{"compound": "InS", "space_group": "P-6m2", "system": "two-dimensional (2D) nanosheet, 2 layers thick", "method": "PBE+D3(BJ)", "cleaving energy [J/m^2]": 0.30}
{"compound": "4H-SnSe2", "space_group": "P63mc", "system": "sheet, 3 layers", "method": "PET-MAD-S 1.6+D3(BJ) (machine-learned potential)", "cleaving energy [J/m^2]": 0.32}
{"compound": "LaScTe3", "space_group": "P3m1", "system": "two-dimensional (2D) nanosheet, 1-layer", "method": "PBE+D3(BJ)", "cleaving energy [J/m^2]": 0.35}
{"compound": "SnCuO2", "space_group": "P4mm", "system": "two-dimensional (2D) nanosheet, 3 layers thick", "method": "PBE+D3(BJ)", "remark": "doubtful", "cleaving energy [J/m^2]": 0.50}
{"compound": "ordered Hf0.5Zr0.5Se2", "space_group": "P21/m", "system": "two-dimensional (2D) nanosheet, 1-layer", "method": "PET-MAD-S 1.6+D3(BJ) (machine-learned potential)", "cleaving energy [J/m^2]": 0.34}
{"compound": "CoTe2", "space_group": "P-3m1", "system": "two-dimensional (2D) nanosheet, 3 layers thick", "method": "PBE+D2", "cleaving energy [J/m^2]": 0.80}
{"compound": "AlCl3", "space_group": "C2/m", "system": "two-dimensional (2D) nanosheet, 1-layer", "method": "optB88-vdW", "cleaving energy [J/m^2]": 0.29}
{"compound": "ordered Nb0.5Ta0.5O2", "space_group": "Cm", "system": "two-dimensional (2D) nanosheet, 1-layer", "method": "PBE+D3(BJ)", "cleaving energy [J/m^2]": 0.45}